- hydroxylated m-ZrO2(-111) at a bridging OH coverage of 4.5 nm⁻², N atom (in C4H12N2Zr; bonded to 2 C and Zr; accepting an H bond from O) of the adsorbed product of the step O-H* + O-Zr(NMe2)3* → (O)2Zr(NMe2)2* + HNMe2 (earlier: Zr(NMe2)4 binds at O-H and loses NMe2 as HNMe2), adsorbed at a surface density of 0.75 × 10¹⁴ per cm²: HSE06 ΔSCF on r2SCAN+rVV10 geometries (remark: its lab check passed, but had no case like this; the product may have lower forms) N 1s binding energy (referenced to the vacuum level of the adsorbate-free surface, calibrated to one measured line) 402.34 eV
- cubic diamond (C), N(C)-Sn(C) complex, charge 0, spin 1/2, about Cs symmetry, nucleus: Sn with 1 N at 1.85 Å and 3 C at 1.88 to 1.92 Å, part of the defect, 2.61 Å from the atom with the most spin: DD-PBE0 on HSE06 geometries (remark: the isotropic part lacks core polarization) a_iso(¹¹⁹Sn) 73.5 MHz, ¹¹⁹Sn dipolar hyperfine coupling T (A∥ = a_iso + 2T) 6.94 MHz
- Al (Fm-3m), interstitial N next to a vacancy of Al: PBEsol (remark: not checked against measurements) relative formation energy of N (most stable site = 0) 1.05 eV
- fluorinated m-HfO2(-111) at a coverage of 18.3 F atoms nm⁻², Zn atom (bonded to 2 C) of intact adsorbed ZnEt2, adsorbed at a surface density of 0.76 × 10¹⁴ per cm²: PBEsol ΔSCF on r2SCAN+rVV10 geometries (remark: not checked against measurements; the surface is metastable, as it has a lower form; a bond of the surface opens) Zn 2p3/2 CLS relative to Zn with 2 C neighbors in gaseous Zn(C2H5)2 -0.35 eV